DFT results

| formula | symmetry | case | theory | remark | result |
|---|---|---|---|---|---|
| tetragonal NTiV2(100) surface | #129 | 6.0 Å film | DFT (r2SCAN) | - | density of states within about 0.2 eV of the Fermi level 1.019 states/eV per atom |
| tetragonal As2Ir2Sr(100) surface | #139 | 4.0 Å film | DFT (LDA) | - | density of states within about 0.2 eV of the Fermi level 0.935 states/eV per atom |
| LaIrAuAl5 | Imm2 | (100) surface, 10.3 Å film | DFT (r2SCAN) | - | density of states within about 0.2 eV of the Fermi level 0.428 states/eV per atom |
| Nb3Ti3Zr | - | slab cut parallel to the (001) plane, about 15 Å thick (on the ordered crystal's own axes), with Ta for the outermost Zr | DFT (r2SCAN) | - | density of states within about 0.2 eV of the Fermi level 1.235 states/eV per atom |
| fluorite-type NiSi2(311) surface | - | 14.6 Å film | DFT (PBEsol) | - | density of states within about 0.2 eV of the Fermi level 0.208 states/eV per atom |
| tetragonal AsBaSbZn2(100) surface | #129 | 9.7 Å film | r²SCAN+SOC | doubtful | density of states within about 0.2 eV of the Fermi level 0.300 states/eV per atom |
| orthorhombic Pt5Ta(100) surface | #65 | 9.8 Å film | r²SCAN+SOC | - | density of states within about 0.2 eV of the Fermi level 0.727 states/eV per atom |
| tetragonal Al3Ni2Pd(101) surface | #123 | 5.5 Å film | DFT (PBEsol) | - | density of states within about 0.2 eV of the Fermi level 0.551 states/eV per atom |
| cubic IrMgNiSc(110) surface | #216 | 4.4 Å film | DFT (r2SCAN) | - | density of states within about 0.2 eV of the Fermi level 0.420 states/eV per atom |
| rhombohedral AgS6Ti3(11-20) surface | #148 | 5.8 Å film | BEEF-vdW | - | density of states within about 0.2 eV of the Fermi level 0.905 states/eV per atom |
| cubic CuHfInPt | #216 | - | DFT (LDA) | - | density of states within about 0.2 eV of the Fermi level 0.376 states/eV per atom; mean Fermi velocity 4.690 10⁵ m/s |
| orthorhombic CPSc3 | #63 | - | optPBE-vdW | - | density of states within about 0.2 eV of the Fermi level 0.850 states/eV per atom |
| CeClTe | - | slab cut parallel to the (001) plane, about 8 Å thick, with O for the outermost Te | PBEsol+SOC | - | density of states within about 0.2 eV of the Fermi level 2.671 states/eV per atom; largest spin moment on one atom 0.994 μB; largest orbital moment on one atom, in size 0.940 μB |
| BaSrPd2P2 | P-3m1 | - | mBEEF | - | density of states within about 0.2 eV of the Fermi level 0.542 states/eV per atom |
| rhombohedral AgAl4Co2(11-20) surface | #166 | 5.6 Å film | DFT (PBEsol) | - | density of states within about 0.2 eV of the Fermi level 0.780 states/eV per atom; spin polarisation near the Fermi level -29.29 %; largest spin moment on one atom 1.034 μB |
| monoclinic Br4Cl2K2Nb(110) surface | #12 | 11.7 Å film | DFT (r2SCAN) | - | density of states within about 0.2 eV of the Fermi level 1.206 states/eV per atom |